DFT results

The (10-11) surface plane of AlB2-type hafnium diboride (P6/mmm) (t_film = 6.4 Å) was studied in r2SCAN+SOC, where its vacuum work function equals 4.13 eV. Measurements on HfB2 (P6/mmm) find a work function of 3.85 eV.
Within GGA-PBEsol, Ti6NO2 (P-31m) is found to have a lowest ω_opt(Γ) (< 0 if imaginary) of 172.9 cm-1.
Indium replacing zinc (In_Zn) in orthorhombic zinc silicon nitride (Pna21) (substitution level 1/8) was studied in HSE06 hybrid DFT (remark: doubtful: it includes the strain energy of another functional's geometry), where its energy of substitution equals 3.46 eV.
A neutral astatine-site vacancy (V_At) in francium astatide (Pm-3m) (32 atoms per supercell) was studied in HSE06 hybrid DFT (remark: doubtful), where its net spin magnetisation per cell equals 1 μB.
Ti2GeO6 (P42/mnm) was studied in r2SCAN meta-GGA, where its electron band mass equals 1.26 m₀.
Within GGA-PBEsol, a neutral tin-site vacancy (V_Sn) in ordered Sn0.25Ge0.75 (I-42d) (32 atoms per supercell) is found to have an electronic DOS in a window of about ±0.4 eV centered on the Fermi energy of 0.248 states/eV per atom.
Within r2SCAN meta-GGA, a neutral native cesium interstitial (Cs_i) in CsMg4As3 (P4/mmm) (32 atoms per supercell) is found to have a maximum displacement of a host atom from its unrelaxed position of 1.506 Å.
CsNiC2N2Cl (I4/mmm) was studied in r2SCAN meta-GGA, where its lattice parameter a equals 7.101 Å and its lattice parameter c equals 11.02 Å.
TiTaMoCo (F-43m) was studied in r2SCAN meta-GGA, where its lattice parameter a equals 6.191 Å, its ρ equals 10.74 g/cm^3, its average nearest-neighbor distance equals 2.681 Å and its minimum atomic pair distance r_min equals 2.681 Å.
Ti7GaN2 (Fm-3m) was studied in r2SCAN meta-GGA (remark: doubtful: the average over energy may be far from the value at the Fermi level itself, and can even change the other way), where its electronic DOS in a window of about ±0.4 eV centered on the Fermi energy equals 0.830 states/eV per atom.
Within BLYP, N substituting for C (site 1 of 4) in Ta5Nb3C8 (R-3m) (12.5% N) is found to have an electronic DOS in a window of about ±0.4 eV centered on the Fermi energy of 0.344 states/eV per atom.
Within HSE06 hybrid DFT, the (001) surface plane of Cs2HgF4 (I4/mmm) (t_film = 21.4 Å) is found to have an ionization potential of 6.11 eV.
Within r2SCAN meta-GGA, the (100) surface plane of Y4N3 (I4/mmm) (t_film = 12.2 Å) is found to have an average nearest-neighbor distance of 2.368 Å, a distance between the top and bottom atomic planes of the slab of 10.00 Å and a minimum atomic pair distance r_min of 2.302 Å.
Within HSE12s, Zr5In (Cmmm) is found to have an electronic DOS in a window of about ±0.2 eV centered on the Fermi energy of 1.002 states/eV per atom.
Within LAK, a neutral molybdenum-site vacancy (v_Mo) (site 1 of 5) in Ti2VMo5N4 (Pmm2) (24 atoms per supercell) is found to have an electronic DOS in a window of about ±0.4 eV centered on the Fermi energy of 0.536 states/eV per atom.
Mn8V3FeAl4 (Pm-3m) was studied in PET-OMat-S (machine-learned potential), where its polycrystalline transverse sound velocity equals 3.886 km s⁻¹ and its Debye temperature ΘD from the average sound velocity equals 555.8 K.
Within HISS, Y8ZnAl2 (C2/m) is found to have a calculated band gap of 0.00 eV.
Within r2SCAN meta-GGA, MnSb4Se7 (C2/m) (remark: not the ground state) is found to have a largest local magnetic moment (spin contribution) of 4.502 μB.
The (010) surface of PtPd5GeSi2 (Amm2) (5.6 Å film) was studied in DFT-LDA (remark: doubtful: the k-mesh, or the interpolation on it, may be too coarse), where its vacuum work function equals 4.87 eV.
Within HISS, MnCo2Bi3S6 (C2/m) is found to have a calculated band gap of 0.00 eV.
The (001) surface plane of manganese disilicide (I4/mmm) (t_film = 11.0 Å) was studied in HISS (remark: doubtful), where its vacuum work function equals 4.59 eV.
Ta2WMo8 (C2/m) was studied in PET-OMat-S (machine-learned potential), where its lowest ω_opt(Γ) (< 0 if imaginary) equals 99.56 cm-1.
The (101) surface plane of Mg4AlSn (P4/mmm) (t_film = 11.6 Å) was studied in GGA-PBEsol (remark: doubtful), where its electronic DOS in a window of about ±0.2 eV centered on the Fermi energy equals 0.462 states/eV per atom.
The (10-10) surface plane of Ti4Ru (R-3m) (t_film = 5.1 Å) was studied in r2SCAN meta-GGA, where its average nearest-neighbor distance equals 2.502 Å, its distance between the top and bottom atomic planes of the slab equals 4.127 Å and its minimum atomic pair distance r_min equals 2.357 Å.